At the r2SCAN+rVV10 level, amorphous Ge43Te21Se36 (at.%) (remark: a learned potential made the glass) shows a material density of 4.92 g/cm3.